First-principles data

## amorphous form of InGaZnO4, O atom (bonded to 1 In, 2 Ga and 1 Zn at 1.89 to 2.22 Å), defect-free, melt-quenched sample 8
LAK on r2SCAN geometries results
remark: such values missed their lab check; a learned potential made the glass
C_Q(¹⁷O): 3.28 MHz

## SiO2(101) (α-cristobalite, single SiOH: 4.9 nm⁻²), Hf atom (in H2HfI2N; bonded to N and 2 I, and to 2 O of the surface) of the adsorbed product of the step O-HfI3* + NH3 → O-HfI2(NH2)* + HI (earlier: HfI4 binds at O-H and loses I as HI), at a coverage of 0.61/nm²
PBEsol ΔSCF on r2SCAN+rVV10 geometries results
remark: not checked against measurements; the product may have lower forms; less sure for a transition metal in a compound
Hf 4f7/2 BE shift from Hf with 4 bonded I neighbors in HfI4 vapor: -0.61 eV

## bixbyite In2O3 (space group Ia-3), S on O's site, charge +3, spin 1/2, about C1 symmetry, nucleus: In with 4 O at 2.04 to 2.11 Å and 1 S at 2.51 Å, 2.51 Å from the atom with the most spin
DD-PBE0 on HSE06 geometries results
remark: this charge is never the stable one; the isotropic part lacks core polarization
Fermi contact hyperfine parameter a of ¹¹⁵In: -96.9 MHz
anisotropic ¹¹⁵In hyperfine interaction constant b (A∥ = a + 2b): 14.7 MHz

## cyclo[C(CH2CH3)CH2CH2CH2CH2CH2] adsorbed on Mo(111)
RPBE//rev-vdW-DF2 results
remark: the same calculation in rev-vdW-DF2 missed its lab check
formation energy relative to CH4(g) and H2(g): 7.63 eV